First-principles data

Crystal & Space group & Method & Result \\
\hline
SmPd3S4 & Pm-3n & r²SCAN & imaginary part of the interband dielectric function at 3 eV 9.4; imaginary part of the interband dielectric function at 5 eV 8.0 \\
monoclinic BaSe4Te & No. 15 & r²SCAN+rVV10 & ⟨q_Bader⟩(Ba) 1.49 e; ⟨q_Bader⟩(Te) 0.43 e; ⟨q_Bader⟩(Se) -0.48 e \\